monoclinic ScBi<sub>3</sub>Se<sub>4</sub>Te<sub>2</sub> (Cm) / rVV10 / ω<sub>max</sub>(Γ) of the simulation cell 209.5 cm^-1